diffusion of Li along the fcc Rh Σ5 (310)[001] symmetric tilt GB by DFT-r2SCAN (remark: this method missed its lab check) => energy of substitutional Li relative to the lowest-energy Li configuration there 0.00 eV, substitutional lithium–rhodium vacancy pair energy relative to the most stable lithium state there 1.27 eV, energy difference between the Li interstitial or interstitialcy and the most stable state of Li there 0.38 eV